O vacancy in a-InGaZnO4 (quench rate 3 K/ps), 168-atom supercell, sample 7 by DFT-r2SCAN (remark: a learned potential made the glass; not checked against measurements) => mean energy over all O sites, relative to the most stable form found (charge +2, each only locally relaxed) 1.37 eV, standard deviation of the energy over all O sites (charge +2, each only locally relaxed) 0.70 eV
oxygen vacancy (V_O) in amorphous indium gallium zinc oxide with In:Ga:Zn = 2:1:3, 162-atom supercell, sample 4 by DFT-r2SCAN (remark: a learned potential made the glass; not checked against measurements) => mean energy over all O sites, relative to the most stable form found (charge +2, each only locally relaxed) 1.71 eV, standard deviation of the energy over all O sites (charge +2, each only locally relaxed) 0.62 eV
an O vacancy in amorphous In-Ga-Zn oxide (In:Ga:Zn = 4:1:1), 174-atom sample no. 1 by DFT-r2SCAN (remark: a learned potential made the glass; not checked against measurements) => mean energy over all O sites, relative to the most stable form found (charge +2, each only locally relaxed) 1.62 eV, standard deviation of the energy over all O sites (charge +2, each only locally relaxed) 0.72 eV